In3GaP3As (Amm2) (+1% biaxial strain in the (001) plane) was studied in r2SCAN, where its elastic strain energy equals 1.518 meV/atom and its mean in-plane stress (negative in compression) equals 0.963 GPa.